First-principles data

r²SCAN gives tetragonal TiCr2Ni9 (space group I4/mmm) a mass per unit volume of 8.48 g/cm^3, an energy relative to competing phases of 32 meV/atom, an atomization energy per atom of 4.58 eV/atom and a Fermi-level density of states of 0.89 per eV per atom.
r2SCAN+rVV10 predicts that BaTe2O6 (space group Cmcm) has a mass per unit volume of 6.23 g/cm^3, an energy relative to competing phases of -24 meV/atom and an atomization energy per atom of 4.46 eV/atom.
HSE gives Gd4SnSe3 (space group I4/mmm) a mass per unit volume of 7.75 g/cm^3 and an energy relative to competing phases of -3 meV/atom.
r²SCAN gives orthorhombic YHf3N4 (space group Cmmm) a mass per unit volume of 11.58 g/cm^3, an energy relative to competing phases of 40 meV/atom, an atomization energy per atom of 7.20 eV/atom and a Fermi-level density of states of 0.26 per eV per atom.
r2SCAN+rVV10 predicts that tetragonal KAg2Te2 (space group I4/mmm) has a mass per unit volume of 5.90 g/cm^3, an energy relative to competing phases of 31 meV/atom, an atomization energy per atom of 2.92 eV/atom and a Fermi-level density of states of 0.40 per eV per atom.
r²SCAN predicts that cubic NaCu3Ni4O12 (space group Im-3) has a mass per unit volume of 5.99 g/cm^3, an energy relative to competing phases of 61 meV/atom, an atomization energy per atom of 4.17 eV/atom and a Fermi-level density of states of 0.31 per eV per atom.
r²SCAN predicts that tetragonal Fe9Ga (space group P4/mmm) has a mass per unit volume of 7.96 g/cm^3, an energy relative to competing phases of 32 meV/atom, an atomization energy per atom of 4.50 eV/atom and a Fermi-level density of states of 0.57 per eV per atom.
r²SCAN gives orthorhombic Hf2TiN (space group Immm) a mass per unit volume of 10.72 g/cm^3, an energy relative to competing phases of 60 meV/atom, an atomization energy per atom of 6.57 eV/atom and a Fermi-level density of states of 0.45 per eV per atom.
r²SCAN predicts that LiInO2 (space group I41/amd) has a mass per unit volume of 5.86 g/cm^3, an energy relative to competing phases of -42 meV/atom and an atomization energy per atom of 4.36 eV/atom.
r²SCAN gives orthorhombic FePt5 (space group Cmmm) a mass per unit volume of 19.16 g/cm^3, an energy relative to competing phases of -3 meV/atom, an atomization energy per atom of 5.73 eV/atom and a Fermi-level density of states of 0.71 per eV per atom.
r2SCAN+rVV10 gives tetragonal LaAg2Bi2 (space group P4/nmm) a mass per unit volume of 9.44 g/cm^3, an energy relative to competing phases of 231 meV/atom, an atomization energy per atom of 3.46 eV/atom and a Fermi-level density of states of 0.39 per eV per atom.
r²SCAN gives tetragonal Ca2CoRu3Ge4 (space group P-4m2) a mass per unit volume of 6.92 g/cm^3, an energy relative to competing phases of 15 meV/atom, an atomization energy per atom of 4.83 eV/atom and a Fermi-level density of states of 0.57 per eV per atom.
r²SCAN predicts that tetragonal Hg2SnSe4 (space group I-4) has a mass per unit volume of 6.83 g/cm^3, an energy relative to competing phases of 1 meV/atom and an atomization energy per atom of 2.37 eV/atom. In experiments on it, the density is 7.03 g/cm³ (thiogallate (defect chalcopyrite), directly measured density).
r²SCAN predicts that hexagonal Ta4GaC3 (space group P63/mmc) has a mass per unit volume of 13.58 g/cm^3, an energy relative to competing phases of -8 meV/atom, an atomization energy per atom of 7.85 eV/atom and a Fermi-level density of states of 0.30 per eV per atom.
r2SCAN+rVV10 predicts that Mg4TeSe3 (space group I-42m) has a mass per unit volume of 3.46 g/cm^3, an energy relative to competing phases of 29 meV/atom and an atomization energy per atom of 3.57 eV/atom.
r2SCAN+rVV10 gives orthorhombic GaAl4Sb5 (space group Imm2) a mass per unit volume of 4.50 g/cm^3, an energy relative to competing phases of 1 meV/atom and an atomization energy per atom of 3.43 eV/atom.
r2SCAN+rVV10 predicts that orthorhombic InGaTeS2 (space group Cmc21) has a mass per unit volume of 4.91 g/cm^3, an energy relative to competing phases of 25 meV/atom and an atomization energy per atom of 3.52 eV/atom.
r²SCAN predicts that Ga(SH)S (space group Pna21) has a mass per unit volume of 2.86 g/cm^3, an energy relative to competing phases of 8 meV/atom and an atomization energy per atom of 3.33 eV/atom.
r²SCAN gives rhombohedral Sr3(BO3)2 (space group R-3c) a mass per unit volume of 4.26 g/cm^3, an energy relative to competing phases of -80 meV/atom and an atomization energy per atom of 6.24 eV/atom.
r²SCAN predicts that Zr3Co2 (space group C2/m) has a mass per unit volume of 7.24 g/cm^3, an energy relative to competing phases of 63 meV/atom, an atomization energy per atom of 5.50 eV/atom and a Fermi-level density of states of 0.73 per eV per atom.
r2SCAN+rVV10 gives tetragonal MgZn3Te4 (space group I-42m) a mass per unit volume of 5.16 g/cm^3, an energy relative to competing phases of 14 meV/atom and an atomization energy per atom of 2.75 eV/atom.
r²SCAN predicts that hexagonal HfBe5 (space group P6/mmm) has a mass per unit volume of 6.11 g/cm^3, an energy relative to competing phases of -20 meV/atom, an atomization energy per atom of 4.49 eV/atom and a Fermi-level density of states of 0.25 per eV per atom. Measurements on it find a density of 6.006 g/cm³ (X-ray density).
r²SCAN gives cubic ScRh2Pb (space group Fm-3m) a mass per unit volume of 11.07 g/cm^3, an energy relative to competing phases of 32 meV/atom, an atomization energy per atom of 5.08 eV/atom and a Fermi-level density of states of 0.47 per eV per atom.
r2SCAN+rVV10 predicts that AcBi3S6 (space group P21/m) has a mass per unit volume of 6.84 g/cm^3, an energy relative to competing phases of 18 meV/atom and an atomization energy per atom of 3.96 eV/atom.